First-principles data

| compound | space group | method | ΔH_f [eV atom⁻¹] |
|---|---|---|---|
| Ce3BiGe4O16 | C222 | r²SCAN | -2.38 |
| TlTi11Ge11TaO48 | Amm2 | HSE | -2.37 |
| Bi3Ti3Cs | C2/m | r2SCAN+rVV10 | -0.39 |
| TiSnF8 | P21 | r2SCAN+U+rVV10 | -3.07 |
| BeFeSi | I4mm | r²SCAN | -0.25 |
| TlRhMg | Pmma | r²SCAN | -0.23 |
| GaZn3Mg8Se12 | Cm | HSEsol | -1.16 |
| Co2BeO4 | Fd-3m | r²SCAN | -1.79 |